MACE-MPA-0 (machine-learned potential) run on Y5RuAg4 (P4/mmm, no. 123) finished: polycrystalline shear modulus in the Voigt-Reuss-Hill approximation = 32.03 GPa, VRH-averaged elastic modulus E = 83.27 GPa, elastic constant C11 = 112.0 GPa, elastic constant C12 = 47.00 GPa, elastic constant C13 = 52.50 GPa, elastic constant C33 = 96.23 GPa
PBEsol run on ReSeTe, free-standing 2D crystal finished: electron affinity (EA) = 3.81 eV
rVV10 run on Cu2InBi2Se2O4 (I4/mmm, no. 139), Fe-for-Bi substitution, 1 out of 8 finished: ΔE_sub = 0.63 eV
BLYP run on Pt2Al3 (P-3m1, no. 164), In-for-Al substitution (6-fold site), 1 out of 27 (remark: doubtful: it includes the strain energy of another functional's geometry) finished: ΔE_sub = 1.68 eV
LDA run on V7Ge (Pm-3), Si substituting for Ge, 1 in 4 finished: DOS within ~0.4 eV of EF = 1.064 states/eV per atom
r²SCAN run on Sr3Al2Ge4 (110) surface (C2/m, no. 12), slab thickness = 3.9 Å finished: surface formation energy = 0.81 J/m²
HSE06 run on BaIrSbO6 (P312), (11-20) surface, 10.6 Å film finished: max. atomic spin moment ms = 0.568 μ_B
PBEsol run on In2PSb (P-3m1) finished: DOS within ~0.4 eV of EF = 0.430 states/eV per atom